{"formula": "GaRu2Ti3", "sg": "P4/mmm", "case": "on the lattice of Ti3Fe2Ga", "xc": "r2SCAN", "density of states N(E) averaged over approximately EF ± 0.2 eV [states/eV per atom]": 0.382}
{"formula": "MgPd2Sc3", "sg": "P4/mmm", "xc": "r2SCAN", "density of states N(E) averaged over approximately EF ± 0.2 eV [states/eV per atom]": 0.642, "orientationally averaged unscreened plasma frequency [eV]": 4.562, "free-carrier plasma energy in the ab plane [eV]": 5.041, "Drude plasma frequency for light polarized along c [eV]": 3.408, "orientationally averaged ρλ figure of merit [10⁻¹⁶ Ω m²]": 12.06, "basal-plane ρλ [10⁻¹⁶ Ω m²]": 10.18}